Computed values

At the r2SCAN+rVV10 level, O6SnTi2(10-11) surface [P-31m] shows an ionization potential (IP) of 7.67 eV. At the r2SCAN+rVV10 level, CdGaSbTe(11-20) surface [R3m] shows an ionization potential (IP) of 5.11 eV. According to r2SCAN+rVV10, the (001) surface of YTeBr [Pmmn] has an ionization potential (IP) of 5.75 eV. At the r²SCAN level, Ag2MgSiTe4(001) surface [I-42m] shows an ionization potential (IP) of 5.13 eV. At the r2SCAN+rVV10 level, the (001) surface of HgZnTe2 [P-4m2] shows an ionization potential (IP) of 5.28 eV. At the r²SCAN level, HfO4Zn2(100) surface [P4122] shows an ionization potential (IP) of 6.18 eV. According to r²SCAN, the (0001) surface of Cu2SnBr6 [R-3] has an ionization potential (IP) of 6.00 eV. According to r2SCAN+U+rVV10, Ca3Fe3O14SbSi2(10-10) surface [P321] has an ionization potential (IP) of 6.66 eV. At the r2SCAN+rVV10 level, K2S2TeTi(111) surface [Cmcm] shows an ionization potential (IP) of 4.48 eV. At the r2SCAN+rVV10 level, CdMg2O3(110) surface [I4/mmm] shows an ionization potential (IP) of 4.63 eV. According to r2SCAN+rVV10, the (10-1) surface of Hg2Cd2ZnSe5 [C2] has an ionization potential (IP) of 5.59 eV. At the r2SCAN+rVV10 level, LiN3Si2(110) surface [Cmc21] shows an ionization potential (IP) of 5.71 eV. At the r²SCAN level, Hf2La2O5S2(001) surface [I4/mmm] shows an ionization potential (IP) of 6.48 eV. At the r²SCAN level, BMg3N3(11-20) surface [P63cm] shows an ionization potential (IP) of 3.67 eV. According to r²SCAN, Ga2HgSe3(100) surface [C2/m] has an ionization potential (IP) of 5.38 eV. At the r2SCAN+D4 level, rhombohedral As2Te3(0001) surface shows an ionization potential (IP) of 4.97 eV. At the r2SCAN+rVV10 level, O6Sc3Y(30-1) surface [P21/m] shows an ionization potential (IP) of 6.23 eV. At the r2SCAN+rVV10 level, the (110) surface of Tl5Nb2S4Br9 [Immm] shows an ionization potential (IP) of 5.35 eV. According to r²SCAN, O4SiZn2-III(210) surface has an ionization potential (IP) of 7.31 eV. According to r²SCAN, GaGd3O6(110) surface [Cmc21] has an ionization potential (IP) of 5.35 eV. According to r²SCAN, hexagonal ErGaO3(11-20) surface (remark: 4f levels left out) has an ionization potential (IP) of 6.24 eV. At the r²SCAN level, CuHfKS3(010) surface [Cmcm] shows an ionization potential (IP) of 1.99 eV. At the r²SCAN level, Al3Ba3N5(10-1) surface [P-1] shows an ionization potential (IP) of 2.02 eV. According to r²SCAN, AlO5Ti2(110) surface [Cmcm] has an ionization potential (IP) of 3.81 eV.